Simulation summary

In in place of one Si atom 5.1 Å below the Si/Ti-terminated Ti5Si3(0001) surface was studied in RPBE on rescaled rev-vdW-DF2 geometries (remark: the same calculation in rev-vdW-DF2 missed its lab check on pure metals; run without spin, though it may be magnetic), where its substitutional impurity formation energy (μ_In set by gaseous InH₃ minus 3/2 H₂, μ_Si by bulk solid Si) equals 0.61 eV. the Nb_Co defect 2.1 Å beneath the Al/Co-terminated (110) surface of CoAl was studied in rev-vdW-DF2 (remark: this method missed its lab check on pure metals; run without spin, though it may be magnetic), where its Nb-for-Co substitutional energy E_subst (reference states: pure solid Nb, pure ferromagnetic solid Co) equals 1.28 eV and its segregation energy ΔE_seg referenced to a like site 4.1 Å beneath the surface (negative values favour this site) equals -1.48 eV. Within r2SCAN+rVV10 on rescaled rev-vdW-DF2 geometries, Pd in place of one Ti atom 2.2 Å below the Ti(0001) surface (remark: the same calculation in rev-vdW-DF2 missed its lab check on pure metals; magnetic, but relaxed without spin) is found to have a formation energy of substitutional Pd on the Ti site (referenced to the elemental solids) of -0.58 eV and a segregation energy ΔE_seg referenced to a like site 4.5 Å beneath the surface (negative values favour this site) of 0.31 eV. TiN(100) with one N at 4.3 Å depth replaced by Si was studied in rev-vdW-DF2 (remark: this method missed its lab check on pure metals; run without spin, though it may be magnetic), where its E_f(Si_N) with μ_Si from bulk Si and μ_N = E(NH₃, g) − 3/2 E(H₂) equals 6.08 eV. Within BEEF-vdW on rescaled rev-vdW-DF2 geometries, Pd in place of one Ru atom in the top plane of the Ru(10-10) surface (remark: the same calculation in rev-vdW-DF2 missed its lab check on pure metals) is found to have a formation energy of substitutional Pd on the Ru site (referenced to the elemental solids) of -0.39 eV and a segregation energy ΔE_seg referenced to a like site 4.6 Å beneath the surface (negative values favour this site) of -0.92 eV. Within RPBE on rescaled rev-vdW-DF2 geometries, substitutional Sn at the Ti site 0.6 Å below the Si/Ti-terminated C54-TiSi₂(131) surface (lattice parameters a < b < c, Sn moves off the lattice site on relaxation) (remark: the same calculation in rev-vdW-DF2 missed its lab check on pure metals) is found to have a formation energy of substitutional Sn on the Ti site (relative to bulk solid α-Sn and Ti) of 2.39 eV and a segregation energy ΔE_seg referenced to a like site 4.6 Å beneath the surface (negative values favour this site) of -1.68 eV. Within BEEF-vdW on rescaled rev-vdW-DF2 geometries, Pd in place of one Ni atom 2.1 Å below the Al/Ni-terminated NiAl(110) surface (remark: the same calculation in rev-vdW-DF2 missed its lab check on pure metals) is found to have a Pd-for-Ni substitutional energy E_subst (reference states: pure solid Pd, pure ferromagnetic solid Ni) of -0.16 eV and a segregation energy ΔE_seg referenced to a like site 4.2 Å beneath the surface (negative values favour this site) of -0.07 eV. Within r2SCAN+rVV10 on rescaled rev-vdW-DF2 geometries, a single substitutional Sc impurity in the surface plane of Cu(110) (remark: the same calculation in rev-vdW-DF2 missed its lab check on pure metals) is found to have a formation energy of substitutional Sc on the Cu site (referenced to the elemental solids) of -0.82 eV and a segregation energy ΔE_seg referenced to a like site 3.7 Å beneath the surface (negative values favour this site) of -0.85 eV.